[r²SCAN+rVV10] Te₅Br₂ (C2/c): average Bader charge of Te = 0.20 e, average Bader charge of Br = -0.49 e